DFT results

compound	symmetry	system	theory	remark	result	experiment
Cs3Rb3Bi2 intermetallic	-	(11-20) surface slab, ≈10 Å thick, Cs → K substitution at the outermost Cs sites	r²SCAN	-	work function 2.57 eV	-
Sc3Zn4Al2 intermetallic	C2/m	-	r²SCAN	-	atomic volume 17.6 A^3/atom	-
Sc4Pd2CuIn intermetallic	R-3m	-	GGA-PBEsol	-	heat of formation -0.62 eV atom⁻¹	-
Pb8SSe6Te	Cmmm	Sb substituting for Se (site 2 of 2), 1 in 12	HSE06	doubtful	total magnetization of the cell 0.250 Bohr magnetons; highest spin moment of any atom 0.083 Bohr magnetons	-
iron oxide Fe2O3	R-3c	Al_Fe defect, 1 out of 16	r²SCAN	doubtful: the cells may be in different spin or electronic states, so their differences needn't come from the stated change	substitutional energy -7.89 eV	-
monoclinic Ga2O3	-	-	r²SCAN0	-	calculated largest Eg near the Fermi energy 5.581 eV; calculated E_gap (HOMO-LUMO) 5.581 eV	band gap = 4.6 eV (β)
MnGeO3 (001)	C2/c	10.3 Å thin film	LDA	not the ground state	highest spin moment of any atom 4.586 Bohr magnetons	-
calcium lanthanum gallium silicide CaLaGaSi	Amm2	Sn_Si defect, 1 out of 7	LDA	-	density of electronic states g(E) within roughly 0.4 eV on either side of the Fermi level 0.554 states/eV per atom	-